Calculated properties

Compound, Symmetry, System, Method, Result
Y2Ni2Ga, "Immm, No. 71", "Fe replacing Ni, 1/12 substitution", r²SCAN, unit-cell parameter a 4.190 angstrom; length of lattice vector b 5.310 angstrom; c lattice constant 8.304 angstrom; avg. dopant–NN distance (10 neighbors) 2.805 angstrom; ΔV/V (per-atom volumes) 0.641 %
TaNiSi, "P-62m, No. 189", -, SevenNet-l3i5 (machine-learned potential), lowest Γ-point phonon frequency excluding acoustic modes (imaginary reported as negative) 76.36 1/cm